Q: What does PBEsol+DMFT give for popovite (Cu5As2O10)?
A: The largest lasting moment of a d shell in the paramagnet is 0.887 μB and the largest instantaneous moment of a d shell is 0.951 μB.

Q: What does PET-OMat-S (machine-learned potential) give for a neutral Ca interstitial in CaNiCu4 (space group P-6m2) (36-atom cell, from the pure elements)?
A: The formation energy is 2.55 eV.

Q: What does r2SCAN give for a neutral H interstitial in tetragonal Al1 La2 Pd3 Si4 (space group P-4m2, no. 115) (simulation box of 40 atoms)?
A: The density of states within about 0.4 eV of the Fermi level is 0.307 states/eV per atom.

Q: What does LDA give for a (110) slab of orthorhombic Cd2 O1 Se1 (space group Cmc21, no. 36) (3.6 Å slab)?
A: The ionization energy is 5.81 eV.

Task: estimate the rVV10 result for a neutral Se monovacancy (site 2 of 2) in trigonal Mo4 S1 Se2 Te5 (space group P3m1, no. 156) (simulation box of 36 atoms) (remark: doubtful).
Answer: net spin moment of the cell 0.130 μB and largest spin moment on one atom 0.031 μB

Task: estimate the HSE06 result for a neutral Te vacancy in PtGeTe (space group P213) (24-atom cell, from the pure elements) (remark: doubtful: it includes the strain energy of another functional's geometry).
Answer: formation energy 2.54 eV

Q: What does HSE06 give for Cu substituting for Mg in Mg3Pd2AuGa3 (space group P-62m) (1 in 9)?
A: The density of states within about 0.4 eV of the Fermi level is 0.272 states/eV per atom.

Q: What does r2SCAN+rVV10 give for Pb substituting for Tl in Na2AgTlCl6 (space group R3) (1 in 4) (remark: doubtful)?
A: The net spin moment of the cell is 0.000 μB and the largest spin moment on one atom is 0.000 μB.

Task: estimate the PBEsol result for a neutral Te monovacancy (site 2 of 2) in rhombohedral Bi3 La8 Sn1 Te4 (space group R-3m, no. 166) (simulation box of 32 atoms).
Answer: density of states within about 0.4 eV of the Fermi level 0.529 states/eV per atom

Q: What does LDA give for a (100) slab of monoclinic Ga2 In1 P3 (space group C2/m, no. 12) (17.9 Å slab)?
A: The electron affinity is 4.32 eV.

Q: What does r2SCAN give for a (110) slab of tetragonal magnesium boron nitride (Mg3BN3) (space group P4/mmm, no. 123) (8.7 Å slab)?
A: The surface energy is 0.82 J/m².

Q: What does MS-B86bl give for Pb replacing Mo in γ-molybdenum monocarbide (space group P-6m2, no. 187) (1 in every 18 substituted)?
A: The density of states within about 0.4 eV of the Fermi level is 0.270 states/eV per atom.

Task: estimate the PBEsol result for orthorhombic Al1 Li1 Se4 Sn1 (space group Imma, no. 74).
Answer: volume 22.9 Å³ per atom

Task: estimate the PBEsol result for Fe5CoPtNi5 (space group Cm).
Answer: density of states within about 0.4 eV of the Fermi level 0.998 states/eV per atom, spin polarisation near the Fermi level -43.90 %, largest spin moment on one atom 2.665 μB and energy of mixing from Fe5Pt2Ni5 and Fe5Co2Ni5 in the C2/m structure -0.443 meV/atom

Q: What does HSE06 give for Tl replacing In in tetragonal Ag2 B1 In1 Se4 (space group I-4, no. 82) (1 in every 4 substituted)?
A: The lattice constant a is 5.941 Å, the lattice constant c is 10.73 Å, the mean distance from the doped site to its 4 nearest neighbours is 2.675 Å and the change in volume per atom is 0.534 %.

Q: What does HSE12s give for a (11-20) slab of rhombohedral K1 Sc1 Se2 (space group R3m, no. 160) (17.7 Å slab)?
A: The ionization energy is 4.89 eV.

Q: What does r2SCAN+rVV10 give for Cr substituting for Fe in Fe3Ga (space group Pm-3n) (1 in 24) (remark: doubtful)?
A: The density of states within about 0.4 eV of the Fermi level is 0.542 states/eV per atom, the spin polarisation near the Fermi level is -26.55 %, the net spin moment of the cell is 55.16 μB and the largest spin moment on one atom is 2.753 μB.

Task: estimate the PBEsol result for S replacing O in cubic F6 Ni3 O6 Sb4 (space group I-43m, no. 217) (1 in every 12 substituted) (remark: not the ground state).
Answer: net spin moment of the cell 12 μB and largest spin moment on one atom 1.671 μB

Task: estimate the OFR2 result for PtAuAgZn (space group P4mm).
Answer: density of states within about 0.2 eV of the Fermi level 0.267 states/eV per atom and mean Fermi velocity 10.15 10⁵ m/s

Q: What does HSE06 give for Ca12Sn3SiO4 (space group Im-3m) (remark: doubtful: it includes the strain energy of another functional's geometry)?
A: The energy of mixing from Ca3SnO and Ca3SiO in the Pm-3m structure is 2.093 meV/atom.

Task: estimate the r2SCAN+rVV10 result for Sb replacing Si in Heusler MnCo2Si (space group Fm-3m, no. 225) (1 in every 8 substituted).
Answer: density of states within about 0.4 eV of the Fermi level 0.285 states/eV per atom, spin polarisation near the Fermi level 86.91 %, net spin moment of the cell 41 μB and largest spin moment on one atom 3.249 μB

Task: estimate the HSE06 result for neutral interstitial Zn in cubic ordered ZnS0.25Se0.75 (space group P-43m, no. 215) (simulation box of 32 atoms).
Answer: calculated widest gap near the Fermi level 1.617 eV and calculated gap between filled and empty levels 0.294 eV

Q: What does MACE-MPA-0 (machine-learned potential) give for monoclinic Co1 Ni3 Sn6 Y1 (space group Cm, no. 8)?
A: The formation energy is -0.29 eV per atom.

Q: What does r2SCAN give for a (100) slab of orthorhombic As2 Ba1 Cd1 Sr1 (space group Cmc21, no. 36) (4.5 Å slab)?
A: The ionization energy is 2.61 eV.